Simulation summary

Calculations on Y2Pd6In in P-3m1 with DFT-r2SCAN yield an elastic stiffness coefficient c44 of 8.80 GPa and a Poisson's ratio (Hill) of 0.419.
Calculations on BaAl2GeO6 in R-3 with MACE-MPA-0+D3(BJ) (machine-learned potential) yield an elastic stiffness coefficient c44 of 17.28 GPa and a Poisson's ratio (Hill) of 0.325.
With PET-OMat-S (machine-learned potential), we obtain for SrMgZnSi2 in P42/mmc an elastic stiffness coefficient c44 of 37.87 GPa, a Poisson's ratio (Hill) of 0.221, a longitudinal wave speed c_L in a polycrystal of 5.199 km/s, an isotropic aggregate V_S of 3.111 km/s and a θ_D from elastic constants of 371.3 K.
With SevenNet-l3i5 (machine-learned potential), we obtain for Sc2Te in P63mc an elastic stiffness coefficient c44 of 31.91 GPa, a Poisson's ratio (Hill) of 0.286, a longitudinal wave speed c_L in a polycrystal of 4.069 km/s, an isotropic aggregate V_S of 2.227 km/s and a θ_D from elastic constants of 249.2 K.
Calculations on MnFe2Pt9 in P4/mmm with MACE-MPA-0 (machine-learned potential) (remark: not the ground state) yield an elastic stiffness coefficient c44 of 113.5 GPa, a Poisson's ratio (Hill) of 0.327, a longitudinal wave speed c_L in a polycrystal of 4.549 km/s, an isotropic aggregate V_S of 2.306 km/s and a θ_D from elastic constants of 311.6 K.
With PET-OMat-S (machine-learned potential), we obtain for SmRhP in I41md an elastic stiffness coefficient c44 of 36.22 GPa, a Poisson's ratio (Hill) of 0.376, a longitudinal wave speed c_L in a polycrystal of 4.638 km/s, an isotropic aggregate V_S of 2.067 km/s and a θ_D from elastic constants of 257.9 K.
With PET-MAD-S 1.6 (machine-learned potential), we obtain for Mg2Hg2S3Te in R3m an elastic stiffness coefficient c44 of 12.92 GPa, a Poisson's ratio (Hill) of 0.356, a longitudinal wave speed c_L in a polycrystal of 3.654 km/s, an isotropic aggregate V_S of 1.725 km/s and a θ_D from elastic constants of 192.9 K.
With MACE-MPA-0 (machine-learned potential), we obtain for Al4Ti3O12 in R-3 an elastic stiffness coefficient c44 of 124.4 GPa, a Poisson's ratio (Hill) of 0.276, a longitudinal wave speed c_L in a polycrystal of 9.696 km/s, an isotropic aggregate V_S of 5.395 km/s and a θ_D from elastic constants of 840.4 K.
Calculations on SrAu3Al2 in P6/mmm with SevenNet-0 (machine-learned potential) yield an elastic stiffness coefficient c44 of 20.28 GPa, a Poisson's ratio (Hill) of 0.406, a longitudinal wave speed c_L in a polycrystal of 3.405 km/s, an isotropic aggregate V_S of 1.356 km/s and a θ_D from elastic constants of 165.1 K.
Calculations on Ga3Al3P4Sb2 in P3m1 (in the unit cell of Ga3Al3P4As2) with DFT-PBEsol yield an elastic stiffness coefficient c44 of 30.53 GPa, a Poisson's ratio (Hill) of 0.344, a longitudinal wave speed c_L in a polycrystal of 5.703 km/s, an isotropic aggregate V_S of 2.782 km/s and a θ_D from elastic constants of 336.7 K.
Calculations on Sr2HfBiO6 in R3 with SevenNet-l3i5 (machine-learned potential) yield an elastic stiffness coefficient c44 of 62.38 GPa, a Poisson's ratio (Hill) of 0.296, a longitudinal wave speed c_L in a polycrystal of 5.252 km/s, an isotropic aggregate V_S of 2.825 km/s and a θ_D from elastic constants of 379.9 K.
With PET-OMat-S (machine-learned potential), we obtain for SrPdIn in P-62m an elastic stiffness coefficient c44 of 28.68 GPa, a Poisson's ratio (Hill) of 0.324, a longitudinal wave speed c_L in a polycrystal of 3.435 km/s, an isotropic aggregate V_S of 1.754 km/s and a θ_D from elastic constants of 198.6 K.
With MACE-MPA-0 (machine-learned potential), we obtain for Na2Li2SrP2 in R-3m an elastic stiffness coefficient c44 of 27.03 GPa, a Poisson's ratio (Hill) of 0.212, a longitudinal wave speed c_L in a polycrystal of 5.884 km/s, an isotropic aggregate V_S of 3.558 km/s and a θ_D from elastic constants of 423.9 K.
With MACE-MPA-0 (machine-learned potential), we obtain for V2WMn2 in R-3m an elastic stiffness coefficient c44 of 91.23 GPa, a Poisson's ratio (Hill) of 0.319, a longitudinal wave speed c_L in a polycrystal of 5.770 km/s, an isotropic aggregate V_S of 2.973 km/s and a θ_D from elastic constants of 421.0 K.
With PET-OMAD-S (machine-learned potential), we obtain for chalcopyrite CuAlS2 in I-42d an elastic stiffness coefficient c44 of 46.29 GPa, a Poisson's ratio (Hill) of 0.333, a longitudinal wave speed c_L in a polycrystal of 6.076 km/s, an isotropic aggregate V_S of 3.043 km/s and a θ_D from elastic constants of 387.4 K.
Calculations on ScPtCuSn in F-43m with DFT-r2SCAN yield an elastic stiffness coefficient c44 of 65.84 GPa and a Poisson's ratio (Hill) of 0.403.
Calculations on Sc2SiS in R-3m with SevenNet-l3i5 (machine-learned potential) yield an elastic stiffness coefficient c44 of 60.59 GPa, a Poisson's ratio (Hill) of 0.314, a longitudinal wave speed c_L in a polycrystal of 6.624 km/s, an isotropic aggregate V_S of 3.450 km/s and a θ_D from elastic constants of 431.6 K.
Calculations on Au5AgP in P4/mmm with PET-OMat-S (machine-learned potential) yield an elastic stiffness coefficient c44 of 15.23 GPa, a Poisson's ratio (Hill) of 0.432, a longitudinal wave speed c_L in a polycrystal of 3.007 km/s, an isotropic aggregate V_S of 1.040 km/s and a θ_D from elastic constants of 133.8 K.
With DFT-PBEsol, we obtain for Hg4STe3 in P3m1 an elastic stiffness coefficient c44 of 10.94 GPa, a Poisson's ratio (Hill) of 0.370, a longitudinal wave speed c_L in a polycrystal of 2.794 km/s, an isotropic aggregate V_S of 1.270 km/s and a θ_D from elastic constants of 133.7 K.
With DFT-r2SCAN, we obtain for In4GaN5 in I-4m2 an elastic stiffness coefficient c44 of 91.13 GPa, a Poisson's ratio (Hill) of 0.314, a hardness (Vickers, empirical estimate) of 9.479 GPa, a longitudinal wave speed c_L in a polycrystal of 5.858 km/s, an isotropic aggregate V_S of 3.049 km/s and a θ_D from elastic constants of 414.4 K.
With rVV10, we obtain for TiZr2S2Se4 in P3m1 (at 0.5 GPa) an elastic stiffness coefficient c44 of 12.74 GPa and a Poisson's ratio (Hill) of 0.251.
Calculations on GaAl6N4As3 in R3m with PET-MAD-S 1.6 (machine-learned potential) yield an elastic stiffness coefficient c44 of 49.99 GPa, a Poisson's ratio (Hill) of 0.286, a hardness (Vickers, empirical estimate) of 8.626 GPa, a longitudinal wave speed c_L in a polycrystal of 6.873 km/s, an isotropic aggregate V_S of 3.760 km/s and a θ_D from elastic constants of 505.7 K.
Calculations on NaLiGe2Cl6 in R3 with MACE-MPA-0 (machine-learned potential) yield an elastic stiffness coefficient c44 of 1.54 GPa, a Poisson's ratio (Hill) of 0.328, a longitudinal wave speed c_L in a polycrystal of 2.197 km/s, an isotropic aggregate V_S of 1.112 km/s and a θ_D from elastic constants of 121.2 K.
Calculations on Sc3O4At in P4/mmm with PET-MAD-S 1.6 (machine-learned potential) yield an elastic stiffness coefficient c44 of 18.18 GPa and a Poisson's ratio (Hill) of 0.261.